Simulation summary

GaSb (gallium(III) antimonide) [#216] (under uniaxial compression along [111], all other stress components relaxed) was studied in r²SCAN (remark: past the first instability in r2SCAN), where its stiffness of the softest long-wavelength acoustic mode at 16% compressive strain equals 12.5 GPa and its stiffness of the softest long-wavelength acoustic mode at 18% compressive strain equals -1.9 GPa.
AlMo3 [#223] (Cr3Si-type, uniaxial tension along [110], other stress components relaxed) was studied in r²SCAN, where its stiffness of the softest long-wavelength acoustic mode at a tensile strain of 17.5% equals 32.2 GPa.
Within PBEsol, Ni3Al (trinickel aluminide) [#221] (L1₂ structure, shear on (111) along [11-2], all other stresses relaxed) is found to have a stiffness of the softest long-wavelength acoustic mode at a shear strain of 7% of 32.9 GPa and a stiffness of the softest long-wavelength acoustic mode at a shear strain of 10.5% of 21.0 GPa.
Within r²SCAN, Ru (ruthenium metal) [#225] (under uniaxial compression along [100], all other stress components relaxed) (remark: run without spin, though a magnetic state lies lower at the highest stress; past the first instability in r2SCAN) is found to have a stiffness of the softest long-wavelength acoustic mode at 10% compressive strain of 119.5 GPa, a stiffness of the softest long-wavelength acoustic mode at 12% compressive strain of 83.2 GPa and a stiffness of the softest long-wavelength acoustic mode at 14% compressive strain of 45.6 GPa.
BAs [F-43m] (in tension along [210], other stresses relaxed) was studied in r²SCAN, where its stiffness of the softest long-wavelength acoustic mode at a tensile strain of 20% equals 25.6 GPa.
Within r²SCAN, Al3Ni2 [#164] (D5₁₃ structure, (10-11)[-12-10] shear, all other stress components relaxed) (remark: the indices depend on the axes' setting, which may be turned 180° about c from the usual one) is found to have a stiffness of the softest long-wavelength acoustic mode at a shear strain of 24.5% of 5.4 GPa.
ZrN (zirconium mononitride) [#225] (sheared along [-1-12] on (111), cell otherwise free to relax) was studied in r²SCAN, where its stiffness of the softest long-wavelength acoustic mode at a shear strain of 14% equals 79.5 GPa and its stiffness of the softest long-wavelength acoustic mode at a shear strain of 17.5% equals 57.6 GPa.
Within r²SCAN, Mo2C [Pbcn] (ζ-Fe2N-type structure, axes a < c < b, in shear on (010) along [100], other stresses relaxed) (remark: past the first instability in r2SCAN) is found to have a stiffness of the softest long-wavelength acoustic mode at a shear strain of 17.5% of -914.3 GPa and a stiffness of the softest long-wavelength acoustic mode at a shear strain of 21% of -32.9 GPa.
Mo3Si (trimolybdenum silicide) [#223] (Cr3Si prototype, fully relaxed shear in the (001)[010] slip system) was studied in r²SCAN, where its stiffness of the softest long-wavelength acoustic mode at a shear strain of 21% equals 51.4 GPa and its stiffness of the softest long-wavelength acoustic mode at a shear strain of 28% equals 29.4 GPa.
Within r²SCAN, ZrO2 [P21/c] (baddeleyite structure, axes a < b < c, β = 99°, in shear on (110) along [00-1], other stresses relaxed) is found to have a stiffness of the softest long-wavelength acoustic mode at a shear strain of 10.5% of 17.0 GPa.
Within r²SCAN, CoAl (cobalt monoaluminide) [#221] (strained along the (100) plane normal, no lateral cell relaxation) (remark: run without spin, though a magnetic state lies lower at the highest stress; past the first instability in r2SCAN) is found to have a stiffness of the softest long-wavelength acoustic mode at a tensile strain of 30% of 18.9 GPa and a stiffness of the softest long-wavelength acoustic mode at a tensile strain of 45% of 13.8 GPa.
AlP [F-43m] (in tension along [111], other stresses relaxed) was studied in r²SCAN, where its stiffness of the softest long-wavelength acoustic mode at a tensile strain of 15% equals 24.0 GPa.
TiAl (titanium monoaluminide) [#123] (L1₀ structure, shear on the (001) plane in the [100] direction, all other stress components relaxed) was studied in r²SCAN (remark: run without spin, though a magnetic state lies lower at the highest stress), where its stiffness of the softest long-wavelength acoustic mode at a shear strain of 14% equals 15.4 GPa and its stiffness of the softest long-wavelength acoustic mode at a shear strain of 17.5% equals 9.7 GPa.
Within r²SCAN, AuAl2 (purple gold) [#225] (fluorite, sheared on the (111) plane in the [11-2] direction, all other stresses relaxed to zero) (remark: past the first instability in r2SCAN) is found to have a stiffness of the softest long-wavelength acoustic mode at a shear strain of 21% of -2.3 GPa.
Al3Sc [Pm-3m] (L12 structure, in shear on (111) along [-1-12], other stresses relaxed) was studied in r²SCAN (remark: past the first instability in r2SCAN), where its stiffness of the softest long-wavelength acoustic mode at a shear strain of 21% equals 25.1 GPa, its stiffness of the softest long-wavelength acoustic mode at a shear strain of 24.5% equals 17.2 GPa and its stiffness of the softest long-wavelength acoustic mode at a shear strain of 28% equals 9.6 GPa.
Co (cobalt metal) [#194] (relaxed [0001] tensile loading at a fixed hydrostatic pressure of 4 GPa, with the pressurized crystal as the stress and strain reference) was studied in PBEsol, where its stiffness of the softest long-wavelength acoustic mode at a tensile strain of 7.5% equals 63.5 GPa and its stiffness of the softest long-wavelength acoustic mode at a tensile strain of 10% equals 49.0 GPa.
Within r²SCAN, NiAl3 (nickel trialuminide) [#62] (cementite-type, c < a < b, (010) plane sheared toward [100], other stresses relaxed) is found to have a stiffness of the softest long-wavelength acoustic mode at a shear strain of 21% of 1.9 GPa.
TiSi2 [Cmcm] (C49 structure, axes a < c < b, in tension along [001], other stresses relaxed) was studied in r²SCAN (remark: past the first instability in r2SCAN), where its stiffness of the softest long-wavelength acoustic mode at a tensile strain of 15% equals -115.3 GPa and its stiffness of the softest long-wavelength acoustic mode at a tensile strain of 17.5% equals -3.9 GPa.
Within r²SCAN, CuBe [Pm-3m] (in tension along [110], other stresses relaxed) is found to have a stiffness of the softest long-wavelength acoustic mode at a tensile strain of 5% of 15.2 GPa.
SiO2 (silicon dioxide) [#136] (rutile-type structure, uniaxial tension along [100], other stresses relaxed) was studied in r²SCAN (remark: past the first instability in r2SCAN), where its stiffness of the softest long-wavelength acoustic mode at a tensile strain of 12.5% equals 89.8 GPa, its stiffness of the softest long-wavelength acoustic mode at a tensile strain of 15% equals 58.0 GPa and its stiffness of the softest long-wavelength acoustic mode at a tensile strain of 17.5% equals 26.7 GPa.